r2SCAN on HSE06 geometries gives an Au-for-Ga substitution in gallium nitride (GaN) (charge -1, spin 1/2, about C3v symmetry, nucleus: Au with 4 N at 2.15 to 2.22 Å, part of the defect and with the most spin) (remark: transition-metal guests' couplings missed their lab check; the orbital term is left out, and may be large) a ¹⁹⁷Au Fermi contact term a$_{iso}$ of -91.3 MHz and a ¹⁹⁷Au anisotropic hyperfine coupling b (A$_{∥}$ = a + 2b) of 24.9 MHz.
r2SCAN on r2SCAN+rVV10 geometries predicts that a surface O atom (bonded to 2 H and Al; donating an H bond to O; level with the adsorbate-free surface's top heavy atom) beside intact adsorbed SiH2Cl2 on OH/H$_{2}$O-terminated AlN(0001) (3:1, one adsorbate on each top Al atom) (coverage 1.00 per nm²) (remark: the slab has an unscreened polarization field; the surface is metastable, as it has a lower form; at best metastable, as a reacted form is lower; a bond of the surface opens) has a net Bader charge of the oxygen atom in the ground state of -1.42 e and a Bader charge of O with the core hole (hole charge included) of -0.89 e.
r2SCAN+rVV10//rev-vdW-DF2 gives Al(CH3CH(CH2)CH3)(EtCp) adsorbed on Al/Ru-terminated RuAl(110) (remark: the same calculation in rev-vdW-DF2 missed its lab check; an adsorbate's ring lies on the surface, and has nearly left its metal; some starts fell apart, so it may be short-lived; the slab's lower magnetic state isn't used) an E$_{form}$ (ref. Al(s), CH$_{4}$(g), H$_{2}$(g)) of 7.42 eV.
ωB97X-D3(BJ) predicts that the reactant complex of the gas-phase ligand exchange Ta((CH3)3CN)(N(CH3)2)3 + Al(CH3)2Cl → Ta((CH3)3CN)(N(CH3)2)2Cl + Al(N(CH3)2)(CH3)2 (singlet) has an Al–N distance (bond formed in the reaction) of 4.04 Å and a Mayer bond order of the new Al–N bond made by the reaction of 0.00.
HSE06 gives an O vacancy with added 2 H near the interface of Si4O5N2 on Si(001) (1.5 Å into the amorphous Si4O5N2 from interface 1) (remark: one site in one model; not checked against measurements) a passivation reaction energy ΔE$_{r}$ (products minus reactants, H$_{2}$ molecules as the atom reservoir, E$_{F}$ at mid-gap of Si) of -0.13 eV.
RPBE ΔSCF on r2SCAN+rVV10 geometries gives a Si atom (in Cl5Si2; bonded to 3 Cl and Si) of the adsorbed product of the step O-H* + Si2Cl6 → O-Si(SiCl3)Cl2* + HCl (SiCl3 = trichlorosilyl) on TiN(111), with a full layer of O in the places of the next N, and H on one O in three (coverage 1.08 per nm²) (remark: not checked against measurements; an idealized termination; the product may have lower forms) a Si 2p3/2 binding energy shift with respect to Si bound to 3 Cl and another Si in gaseous Si$_{2}$Cl$_{6}$ (adsorbate-free surface's work function added) of -2.64 eV.
PBEsol on r2SCAN geometries predicts that an Na atom dissolved interstitially in amorphous WSi$_{2}$ (relaxed from the largest voids, mean over sites) (remark: the same calculation in r2SCAN missed its lab check; a learned potential made the glass; some hops end in hardly any well; other atoms move most in some hops; single hops understate the barrier to diffusion) has a lowest hopping barrier (single jump) of 1.87 eV and a solution energy at the transition state of the lowest-barrier hop (bulk Na reference) of 2.82 eV.
r2SCAN with half a core hole gives an O atom (of a hydroxyl; neighbours In at 2.20 Å (which has 5 O), Zn at 2.27 Å (4 O), In at 2.49 Å (6 O); H at 0.977 Å; 0.98 Å from the defect) at interstitial H (charge +1; as a hydroxyl; nearest metals Zn at 2.6 Å, In at 2.6 Å, In at 2.6 Å, Zn at 3.0 Å and Ga at 3.0 Å) in amorphous In-Ga-Zn-O (In:Ga:Zn = 2:1:1) (remark: such values missed their lab check; a learned potential made the glass) an E$_{onset}$(with defect) − E$_{onset}$(without defect) for the same atom's O K-edge absorption of 1.87 eV and an O K-edge XAS spectral centroid relative to that of the same atom in the absence of the defect of 1.29 eV.